First-principles data

Within rev-vdW-DF2, Ga2In2As3Sb in R3m, rhombohedral (+1.5% uniaxial deformation along [0001]) is found to have a calculated band gap of 0.0 eV.
MgTlGe (magnesium thallium germanide) in P63mc, hexagonal was studied in PW91, where its average DOS within approximately ±0.2 eV of the Fermi level equals 0.464 states/eV per atom.
EuPd2Ge (europium palladium germanide) in Pnma, orthorhombic was studied in PBE+U, where its highest spin moment of any atom equals 6.720 μB.
AlPS4 in P222, orthorhombic was studied in HSE06@PBE, where its calculated minimum vertical band gap equals 3.808 eV.